- Nb2PdTe6 [P-31m], (10-13) surface: r²SCAN+rVV10 (remark: perhaps lowered by a distortion) surface energy 0.25 J/m2